AuSiY, (001)-oriented film, approximately 12 Å thick, indexed in the ordered unit cell, with Gd on the outermost Y sites by r²SCAN → DOS within ~0.2 eV of EF 0.423 states/eV per atom, near-EF spin polarization 28.68 %, maximum atom-resolved spin moment 6.905 μB
Si₆TaTi₂ (space group No. 21) by HSE03 → DOS within ~0.2 eV of EF 0.247 states/eV per atom